{"compound": "CaPtB (calcium platinum boride)", "space_group": "P6̄m2", "method": "r2SCAN meta-GGA", "redness minus yellowness (a* − b*)": 4}
{"compound": "Li₂ZnGeTe₄", "space_group": "I4̄", "method": "HSE06 hybrid DFT", "calculated smallest direct band-gap energy Eg,dir [eV]": 2.10}
{"compound": "RaAu₂ intermetallic", "space_group": "P6/mmm", "method": "r2SCAN with the coupling to phonons", "electronic specific heat coefficient γ calculated with r2SCAN [mJ/(mol K²)]": 2.28}
{"compound": "ZnAl intermetallic", "space_group": "P4/nmm", "method": "DFT (PBEsol)", "mean atomic volume [Å^3/atom]": 15.2}